Crystal	Symmetry	Functional	Result
Na3HgAs (sodium mercury arsenide)	P2_1/m	HSE06	calculated energy gap 0.40 eV
Cu-In-Ga compound Cu2InGa2	P6_3/mmc	r²SCAN	wavelength of the reflectance dip 670 nm; R at the reflectance dip 73 %
Co-Ir-Sn compound CoIrSn4	P4/mmm	r²SCAN	resistivity–mean free path product along the worst axis 18.6 ×10⁻¹⁶ Ω m²
Ti5WC6	C2/m	r²SCAN	ε″ (interband, 3 eV) 21; ε″ (interband, 5 eV) 11
Sn2BiTe (tin bismuth telluride)	I4_1/amd	r2SCAN+rVV10	heat of formation -0.08 eV/atom
ScAgIn2	P4/mmm	r²SCAN	cell volume per atom 21.0 Å³/atom
KAlF4 (potassium tetrafluoroaluminate)	P4/mmm	r2SCAN with spin–orbit coupling	valence-band spin-splitting energy 0.00 meV; valence-band spin-splitting coefficient α 0.00 eV Å; energy separation of the spin-split conduction bands 0.00 meV; SOC-induced spin-splitting parameter α (conduction band) 0.00 eV Å
YbPt	Pnma	r²SCAN	magnitude of the spin contribution to the ytterbium magnetic moment in the presence of SOC 0.28 Bohr magnetons